According to PBE, trigonal CoNiCu [P3m1, no. 156] has a density of states within about 0.4 eV of the Fermi level of 1.023 states/eV per atom, a spin polarisation near the Fermi level of -65.22 % and a largest spin moment on one atom of 1.703 μB. At the rev-vdW-DF2 level, a free-standing 2D crystal of Si₃H (180°-twisted bilayer, H-on-H stacking) shows an electron affinity of 3.92 eV. According to PBE, monoclinic In₆P₅As [Cm, no. 8] has a volume of 27.1 Å³/atom. According to PBEsol, tetragonal ordered Ba₀.₅Sr₀.₅ZrO₃ [P4/mmm, no. 123] has a calculated band gap of 3.22 eV.